DFT results

Task: estimate the r2SCAN meta-GGA result for a (110)-oriented W surface (11.2 Å thick film) (remark: doubtful: it includes the strain energy of another functional's geometry).
Answer: surface energy σ 3.52 J/m2
In experiments on W (Im-3m), the mean surface energy is 2.8 J/m² (crystal-vapor).